LAK on r²SCAN geometries run on low-density a-InGaZnO₄ (ρ = 5.24 g/cm³), O atom (bonded to 3 In and 1 Zn at 1.91 to 2.41 Å), defect-free, quenched sample 3 (remark: such values missed their lab check; a learned potential made the glass) finished: quadrupole coupling C_Q of ¹⁷O = 2.41 MHz